Calculations on Hf2ZrC2N in #10 with PET-OMat-S (machine-learned potential) yield a bulk modulus of 236 GPa.
Calculations on Si4Ge3C in #215 with GFN1-xTB (tight binding) yield a bulk modulus of 100 GPa.